Simulation summary

Formula & Space group & Functional & Remark & Result \\
\hline
CrCoSi2 & P21 & r2SCAN & - & largest atomic moment 0.75 μB; magnetisation 0.21 T; size of the spin polarisation at Fermi level 38 %; lead of parallel spins over the best other order 11 meV per magnetic atom \\
Mg15O20TiV4 & P-1 & r2SCAN+U & the magnetic order is undecided & largest atomic moment 2.17 μB; magnetisation 0.00 T; lead of parallel spins over the best other order -198 meV per magnetic atom \\